Calculated properties

r²SCAN+U predicts that monoclinic Mn$_{3}$OF$_{5}$ (space group C2/m) has a nearest neighbours (Mn–O) of 1.88 Å and a nearest neighbours (Mn–F) of 2.03 Å.